Computed values

ordered ZnSe0.25S0.75 in P-43m, cubic, B at the S position, alloy with ordered site occupancies, growth conditions best suited to forming the defect, μ_B − μ_B(elemental) = -0.04 eV, μ_S − μ_S(elemental) = -1.97 eV | r²SCAN with HSE06 band edges (remark: not checked against measurements) | formation energy (charge +3, Fermi level at VBM): 1.51 eV | formation energy (charge +2, Fermi level at VBM): 2.58 eV | formation energy (charge 0, Fermi level at VBM): 4.11 eV | formation energy (charge -1, Fermi level at VBM): 5.45 eV | formation energy (charge -2, Fermi level at VBM): 7.87 eV | defect formation energy E^f for a mid-gap Fermi level: 3.93 eV
Al in Fm-3m, randomly placed Hf atoms on Al sites, 12.0 per 100 lattice sites | r²SCAN on PBEsol geometries | approx. Al share of PDOS(E_F): 48 % | approx. Hf share of PDOS(E_F): 52 %
reaction Ni(tmeda)* → Ni* + tmeda* on Si-terminated NiSi2(111) precovered with 15.6 Ni per nm², 1.15 nm² cell, tmeda: tetramethylethylenediamine | optB88-vdW//rev-vdW-DF2 (remark: this method puts whole depositions too far uphill) | reaction energy at infinite separation of the adsorbed species: -0.03 eV
protonolysis reaction IrCl3(g) + N2H4(g) → Ir(NH2NH)Cl2(g) + HCl(g) | PBE0-D3(BJ)//ωB97X-D3(BJ) (remark: the same calculation in ωB97M-V missed its lab check on activation energies; strong spin-orbit coupling is left out) | TS enthalpy at 298 K vs. separated reactants (triplet path, step 1 of 2): -63.4 kJ/mol
β-Si3N4 (0001) facet functionalized with NH2 at 6.0/nm² and NH at 6.0/nm², N atom (in C8H21N3Ta; bonded to 2 C and Ta) of the adsorbed product of the step N-Ta(NtBu)(NEt2)2* + NH3 → N-Ta(NtBu)(NH2)(NEt2)* + HNEt2 (earlier: Ta(NtBu)(NEt2)3 binds at N-H and loses NEt2 as HNEt2), adsorption density 0.67 nm⁻² | PBEsol ΔSCF on r²SCAN+rVV10 geometries (remark: not checked against measurements; the product may have lower forms) | core-level N 1s binding-energy shift relative to N bonded to 2 C and Ta in gaseous Ta(NtBu)(NEt2)3: -0.68 eV
AlN(0001), with three F for every four top Al atoms, surface Al atom (bonded to 3 N and F; 1.8 Å below the adsorbate-free surface's top heavy atom) beside intact adsorbed AlMe2Cl, coverage 1.00 per nm² | r²SCAN ΔSCF on r²SCAN+rVV10 geometries (remark: its lab check passed, but had no case like this; the slab has an unscreened polarization field; the slab's own field lowers the top's lines by roughly 0.55 eV against the substrate's; its calibration, in a metal, may not carry over; at best metastable, as a reacted form is lower; a bond of the surface opens) | binding energy E_b of the aluminum 2p3/2 level with respect to the vacuum level of the surface without adsorbates (calibrated to one measured line): 80.92 eV
TMS-functionalized α-cristobalite SiO2(101) with 2.4 O-TMS and 2.4 OH per nm², surface C atom (bonded to 3 H, and to C of the adsorbate; 1.3 Å below the adsorbate-free surface's top heavy atom) beside reacted trifluoroacetylacetone (enol) (turned into C6H8F3O2 (with CH3 from the slab, on Si)), adsorption density 0.61 nm⁻² | PBEsol ΔSCF on r²SCAN+rVV10 geometries (remark: its lab check passed, but had no case like this; one of several forms of this termination; other products may be lower) | binding energy E_b of the carbon 1s level with respect to the vacuum level of the surface without adsorbates (calibrated to one measured line): 289.31 eV
amorphous Ga-Zn oxide (Ga:Zn = 1:2), Zn atom (bonded to 4 O at 1.89 to 2.04 Å), defect-free, quenched sample 6 | DFT (r2SCAN) (remark: such values missed their lab check; a learned potential made the glass) | C_Q(⁶⁷Zn): -20.3 MHz | EFG asymmetry parameter η: 0.60
surface reaction HfF2_ads → HfF_ads + F_ads on HfN(100), Hf/N termination | harmonic transition-state theory on RPBE//rev-vdW-DF2 | lg(k_fwd/s⁻¹) at 200 °C: -5.3 | lg(k_fwd/s⁻¹) at 300 °C: -2.1 | lg(k_fwd/s⁻¹) at 400 °C: 0.1 | log10 k_b (s⁻¹ per site, unit coverages) at 300 °C: 1.3
SnSSe (S-Sn-Se from the top) on ZrS2 in the AbC AbC stacking, stacking listed bottom to top, anions in uppercase, layers strained to a common in-plane lattice constant | r²SCAN+rVV10 (remark: not checked against measurements) | van der Waals gap (distance between facing atomic planes): 3.098 Å | Δφ (electrostatic potential in vacuum, above minus below): -274.9 mV | in-plane rigid-layer mode frequency: 17.1 1/cm | rigid-layer breathing mode frequency: 34.4 1/cm | electron transfer from the bottom layer to the top layer: -0.75 ×10¹² cm⁻²
gaseous BiF3, name: bismuth trifluoride | binary-encounter-Bethe (BEB) theory on G0W0 levels//ωB97X-D3(BJ) (remark: not checked against measurements) | σ_ion (total, electron impact, 200 eV): 6.54 Å² | σ_ion (total, electron impact, 500 eV): 4.21 Å² | σ_ion (total, electron impact, 1000 eV): 2.65 Å²
reaction Ru(Me-amd)2(CO)2* → Ru(Me-amd)(CO)2* + Me-amd* on Ru(10-15) precovered with 17.7 Si per nm², 1.69 nm² cell, Me-amd: N,N'-dimethylacetamidinate | optB88-vdW//rev-vdW-DF2 (remark: the same calculation in rev-vdW-DF2 missed its lab check on clean surfaces' barriers; the surface itself rearranges; the layer is metastable; DFT didn't follow the whole path; it binds differently on the clean surface; the clean surface's cell may differ in width) | change in apparent activation energy relative to the clean surface, both measured from the gas phase: 3.23 eV
Al2O3 on 4H-SiC(0001), O atom (bonded to 4 Al at 1.77 to 2.14 Å; 2.0 Å from the defect's centre; 2.6 Å into the amorphous Al2O3 from the interface at the C face (000-1) of 4H-SiC) at an O vacancy (charge 0; 2.1 Å into the amorphous Al2O3 from the interface at the C face (000-1) of 4H-SiC) in a stack | PBEsol ΔSCF on HSE06 geometries (remark: atoms' shifts narrowly missed their lab check; one small model of the interface) | change in the same atom's O 1s binding energy on introducing the defect: 0.72 eV | O 1s core-level shift in the initial-state approximation, with respect to the same atom in the absence of the defect: 1.15 eV | final-state contribution to the O 1s core-level shift relative to the same atom without the defect: -0.43 eV
Ge-Ge bond cleavage by F⁻ in the germanium cluster model Ge(GeH3)(OH)2-GeH3 in water, with 6 extra explicit water molecules and 1 M etchant, via an associative route | ωB97M-V/SMD//B3LYP-D4 (remark: this method missed its lab check; ωB97M-V's barriers for Ge and SiGe are far above those from measured etch rates) | in vacuo electronic energy contribution to the free energy of activation at 25 °C: -15.3 kJ/mol | implicit-solvent correction to the activation free energy at 25 °C: 74.1 kJ/mol | ΔZPE‡ at 25 °C: -8.8 kJ/mol | thermal enthalpy part of the Gibbs energy barrier at 25 °C: 0.0 kJ/mol | activation entropy term −TΔS‡ at 25 °C: 55.6 kJ/mol
surface reaction CHCNH2_ads → CHCNH_ads + H_ads on CoSi2(110), Co/Si termination | r²SCAN+rVV10//rev-vdW-DF2 (remark: the same calculation in rev-vdW-DF2 missed its lab check) | forward activation barrier from the adsorbed reactant: 1.52 eV | transition-state energy referenced to the vapour-phase reactant: -1.77 eV
zinc-blende SiC, Cr at the Si position, 3C polytype, charge 0, spin 1, about Td symmetry, nucleus: C with 4 Si at 1.89 Å, 3.62 Å from the atom with the most spin, mean of 12 alike | hybrid DFT (HSE06) | ¹³C Fermi contact term a: 0.21 MHz | anisotropic ¹³C HFC A_aniso (A∥ = A_iso + 2A_aniso): 0.48 MHz | integrated spin magnetization in the atom's Voronoi volume: 0.000 electrons
ordered Mg0.125Zn0.875Se in F-43m, cubic, Bi at the Mg position, ordered compound, μ_i set to the pure elements | rev-vdW-DF2 with HSE06 band edges (remark: not checked against measurements) | defect formation energy E^f for a mid-gap Fermi level: 3.17 eV | thermodynamically stable charge state at E_F = E_VBM + E_g/2: 1 e
Ti3SiC2 in P6_3/mmc, hexagonal, vacancy-mediated Mn diffusion, on the Si sublattice, in a pair with one Si vacancy | PBEsol on r²SCAN geometries (remark: the same calculation in r2SCAN missed its lab check) | activation energy of diffusion at a fixed vacancy concentration: 0.87 eV
amorphous Ga-Zn oxide (Ga:Zn = 2:1), Ga atom (neighbours O at 1.82, 1.82, 1.84 and 1.97 Å; nearest metal Zn at 3.06 Å; 5.07 Å from the defect) at an O vacancy holding one H (charge 0; as H on metal; the missing O was bonded to 2 Ga and 1 Zn; nearest metals Ga at 1.8 Å, Zn at 2.0 Å, Ga at 2.4 Å, Ga at 2.6 Å and Zn at 3.2 Å) | HSE06 on r²SCAN geometries (remark: not checked against measurements; a learned potential made the glass; it may ionize in a larger cell; this method's Ga and In couplings were 30 to 70% too small in two measured radicals; the isotropic part lacks core polarization; this form is never the stable one in HSE06) | ⁶⁹Ga isotropic hyperfine coupling constant: 106 MHz | gallium-69 principal hyperfine value of least magnitude: 103 MHz | principal ⁶⁹Ga hyperfine coupling constant of intermediate magnitude: 103 MHz | ⁶⁹Ga hyperfine tensor eigenvalue of greatest magnitude: 112 MHz
dissociation of adsorbed cyclo[C(CH3)(NCH3)N(CH3)SiH] into cyclo[C(CH3)(NCH3)N(CH3)Si]* and H* on Ni(111) | RPBE//rev-vdW-DF2 (remark: no saddle was found on the path) | E_a along the proposed path (from the adsorbed reactant): 0.00 eV
an O vacancy with added S near the interface of amorphous HfO2 on amorphous InGaZn4O7, 0.2 Å into the amorphous HfO2 from interface 1 | DFT (r2SCAN) (remark: one site in one model; shallow levels aren't counted; the passivant doesn't stay bonded at the defect; the defect moves or rebonds away from this site; includes a wider rearrangement of the stack; a more oxidized form may be more stable; its depth differs with its charge) | energetically favored charge state with the Fermi level at the top of the valence band of amorphous InGaZn4O7: 6 e | stable charge state at the CBM of amorphous InGaZn4O7: 4 e
gallium nitride GaN, complex formed by F in an interstitial position and Mn at the Ga position, charge +2, spin 1/2, about Cs symmetry, nucleus: Ga with 4 N at 1.90 to 2.03 Å, 3.51 Å from the atom with the most spin | hybrid DFT (HSE06) (remark: may be spin-contaminated) | ⁶⁹Ga nuclear quadrupole coupling eQV_zz/h: 61.0 MHz | EFG asymmetry parameter η: 0.08 | integrated spin magnetization in the atom's Voronoi volume: 0.000 electrons | net s-electron spin within the atom's projector augmented-wave sphere: 0.002 electrons | site-projected net spin of p character (PAW sphere): 0.001 electrons | N_d↑ − N_d↓ in the atom's PAW sphere: -0.004 electrons
non-crystalline In-Zn oxide of metal composition In:Zn = 5:1, In atom (bonded to 4 O; 3.74 Å from the defect) at an O vacancy holding one H (charge -1; as H on metal; the missing O was bonded to 3 In; nearest metals In at 1.9 Å, In at 2.0 Å, In at 3.4 Å, In at 3.5 Å and Zn at 3.5 Å) | LAK on r²SCAN geometries (remark: such values missed their lab check, which had only other elements; a learned potential made the glass; it may ionize in a larger cell; metals trap two of the electrons, and in HSE06 such forms are almost never as stable as charge +1) | indium-115 quadrupolar coupling C_Q: 295 MHz
Si2Cl6 on the Co/Si-terminated (100) surface of CoSi at an initial CO coverage of 3.4 nm⁻², in-plane cell area 1.17 nm² | RPBE//rev-vdW-DF2 (remark: the same calculation in rev-vdW-DF2 missed its lab check on clean surfaces; an adsorbed state may be short-lived) | shift in adsorption energy vs. the clean surface (positive if weaker): 0.98 eV